Computed values

barium tungstate (BaWO₄) [I4₁/a], P = 6 GPa by HSEsol => theoretical band-gap energy 6.26 eV
CoRh₂NiAl₄ [I4mm] by SevenNet-l3i5 (machine-learned potential) => mean atomic volume 12.9 Å3/atom